At the HSE level, an In monovacancy (V_In) in bixbyite In2O3 [#206] (charge +2, spin 3/2, on the In site with 6 O at a mean 2.19 Å, about C2 symmetry, nucleus: In with 6 O at 2.10 to 2.27 Å, 2.27 Å from the atom with the most spin, mean of 2 alike) (remark: a lower, rearranged state exists; the state is in doubt; the ground state is unsure) shows a quadrupole coupling eQVzz/h of ¹¹⁵In of 125 MHz, a field-gradient asymmetry η of 0.71, a net spin on the atom (in its Voronoi cell) of -0.004 electrons, a net s spin on the atom (in its PAW sphere) of -0.004 electrons, a net p spin on the atom (in its PAW sphere) of -0.004 electrons and a net d spin on the atom (in its PAW sphere) of 0.001 electrons.

According to PBEsol on HSE06 geometries, a vacancy of Ga next to a vacancy of O in InGaZnO4 [P2/m] (Ga and Zn ordered in rows, charge 0, spin 1/2, on the O site with 2 Ga and 2 Zn at a mean 1.99 Å, about C1 symmetry, nucleus: In with 6 O at 2.10 to 2.26 Å, 4.75 Å from the atom with the most spin) has a quadrupole coupling eQVzz/h of ¹¹⁵In of 190 MHz and a net spin on the atom (in its Voronoi cell) of 0.000 electrons.